DFT results

We ran r²SCAN+rVV10 on rhombohedral ZrSnSe₂ in R3̄m and found that its mean Bader charge (Zr) is 1.86 e, its mean Bader charge (Sn) is 0.34 e and its mean Bader charge (Se) is -1.10 e.
We ran r²SCAN on tetragonal Ho₅In₃ in I4/mcm and found that its mean Bader charge (Ho) is 1.18 e and its mean Bader charge (In) is -1.97 e.
When orthorhombic SrCu₂ZnAl in Imm2 is calculated with r²SCAN, the mean Bader charge (Sr) is 1.36 e, the mean Bader charge (Cu) is -0.74 e, the mean Bader charge (Zn) is -0.76 e and the mean Bader charge (Al) is 0.89 e.
We ran r²SCAN+U+rVV10 on monoclinic MnVBr₄ in P2/m and found that its mean Bader charge (Mn) is 1.35 e, its mean Bader charge (V) is 1.35 e and its mean Bader charge (Br) is -0.67 e.
When tetragonal ordered Sr₀.₅Ca₀.₅F₂ in I4₁/amd is calculated with r²SCAN, the mean Bader charge (Sr) is 1.71 e, the mean Bader charge (Ca) is 1.70 e and the mean Bader charge (F) is -0.85 e.
We ran r²SCAN on tetragonal Ba₂CuGa₄Ge₃ in P4̄m2 and found that its mean Bader charge (Ba) is 1.24 e, its mean Bader charge (Cu) is -0.40 e, its mean Bader charge (Ga) is -0.02 e and its mean Bader charge (Ge) is -0.66 e.
We ran r²SCAN on Y3Ni2Sn4 in C2/m and found that its mean Bader charge (Y) is 1.67 e, its mean Bader charge (Ni) is -0.81 e and its mean Bader charge (Sn) is -0.85 e.
We ran r²SCAN on trigonal Rb₂Pb₂Si₂O₇ in P3̄m1 and found that its mean Bader charge (Rb) is 0.87 e, its mean Bader charge (Pb) is 1.27 e, its mean Bader charge (Si) is 3.31 e and its mean Bader charge (O) is -1.56 e.
When trigonal KPbYCl₆ in P3̄1c is calculated with r²SCAN+rVV10, the mean Bader charge (K) is 0.88 e, the mean Bader charge (Pb) is 1.35 e, the mean Bader charge (Y) is 2.18 e and the mean Bader charge (Cl) is -0.73 e.
We ran r²SCAN on orthorhombic NiCu₁₄Au in Amm2 and found that its mean Bader charge (Ni) is 0.00 e, its mean Bader charge (Cu) is 0.04 e and its mean Bader charge (Au) is -0.59 e.
When PtAu in R-3m is calculated with r²SCAN, the mean Bader charge (Pt) is -0.06 e and the mean Bader charge (Au) is 0.06 e.
We ran r²SCAN on monoclinic NiPd₂Ga₈ in C2/m and found that its mean Bader charge (Ni) is -0.59 e, its mean Bader charge (Pd) is -0.80 e and its mean Bader charge (Ga) is 0.27 e.